{"formula": "acac-covered Ir(211)", "case": "1.82 nm² cell, acac: acetylacetonate", "xc": "rev-vdW-DF2", "remark": "not checked against measurements; lies above a mixture of thinner and denser layers in rev-vdW-DF2", "E_f/adsorbate (mean) at 3.3 per nm², gas references CH₄, H₂O and H₂ [eV]": 4.22}
{"formula": "adlayer of Cp on Sc/Si-terminated ScSi(010) (axes c < a < b)", "case": "1.6 nm² cell", "xc": "r2SCAN+rVV10//rev-vdW-DF2", "remark": "not checked against measurements; at best metastable in rev-vdW-DF2; a forced packing, past saturation", "mean reaction energy per adsorbate for forming the adlayer from CH₄(g) and H₂(g), at 6.9 nm⁻² [eV]": 6.90}